DFT (r2SCAN) predicts that Zr5Mg in Cmmm has a ⟨q_Bader⟩(Mg) of 1.40 e and a ⟨q_Bader⟩(Zr) of -0.26 e.